Computed values

With DFT-LDA, we obtain for In5GaAs2PSb3 (space group Pm) (remark: doubtful: it includes the strain energy of another functional's geometry) a formation energy referenced to the Pm phases of In$_5$GaAs$_3$Sb$_3$ and In$_5$GaP$_3$Sb$_3$ of -1.338 meV atom⁻¹.
With GGA-PBEsol, we obtain for GaIn$_5$AsP$_2$Sb$_3$ (space group Pm, monoclinic) a formation energy referenced to the Pm phases of In$_5$GaAs$_3$Sb$_3$ and In$_5$GaP$_3$Sb$_3$ of 4.076 meV atom⁻¹.